1. lanthanum niobium oxide LaNbO4 in P21: PBEsol formation energy -3.18 eV per atom